Calculated properties

Ti2NbB4 (space group Immm), neutral Ti vacancy, 35-atom cell, from the pure elements
functional: HSE06 hybrid DFT
remark: doubtful: it includes the strain energy of another functional's geometry
formation energy: 5.5 eV

ZrTiSi2Se2 (space group P4mm, no. 99), neutral zirconium vacancy, 48-atom cell, from the pure elements
functional: DFT-LDA
remark: doubtful: it includes the strain energy of another functional's geometry
formation energy: 5.1 eV

Nb2V3Al (space group R-3m), neutral Al-on-Nb antisite, 24-atom cell, from the pure elements
functional: DFT-LDA
remark: doubtful: it includes the strain energy of another functional's geometry
formation energy: 0.4 eV

Li2CaGe (space group Fm-3m, no. 225), neutral lithium self-interstitial, 64-atom cell, from the pure elements
functional: DFT (PBEsol)
formation energy: 2.5 eV